{"formula": "SrGa2O4", "sg": "P2_1", "xc": "hybrid DFT (HSE06)", "net spin moment [μ_B/atom]": 0.00}